DFT results

r2SCAN+rVV10 gives a Si atom (bonded to 2 O and 2 C) of gaseous dimethoxydimethylsilane (SiMe2(OMe)2) (isolated molecule) a bond length d(Si-O) of 1.65 Å and a bond length d(Si-C) of 1.85 Å.